Simulation summary

DFT (PBEsol) run on Ag migration along the hcp Ru (11-22)[1-100] symmetric tilt GB (remark: the same calculation in r2SCAN missed its lab check) finished: diffusion activation energy along [1-100], including any defect formation = 4.31 eV, diffusion activation energy along [11-2-3], including any defect formation = 3.74 eV, activation energy difference relative to bulk diffusion, along the easiest direction = -1.37 eV, Ea,gb(min) − Ea,bulk + ΔE_seg = -1.83 eV
DFT (PBEsol) run on S diffusion along the Σ9 (221)[1-10] symmetric tilt grain boundary in fcc Rh (remark: the same calculation in r2SCAN missed its lab check) finished: diffusion activation energy along [1-10], including any defect formation = 0.77 eV, diffusion activation energy along [11-4], including any defect formation = 2.85 eV
DFT (r2SCAN) run on N diffusion along the Σ3 (112)[1-10] symmetric tilt grain boundary in fcc Ir (remark: this method missed its lab check) finished: diffusion activation energy along [1-10], including any defect formation = 0.68 eV, diffusion activation energy along [11-1], including any defect formation = 1.45 eV, activation energy difference relative to bulk diffusion, along the easiest direction = -1.59 eV, Ea,gb(min) − Ea,bulk + ΔE_seg = -2.23 eV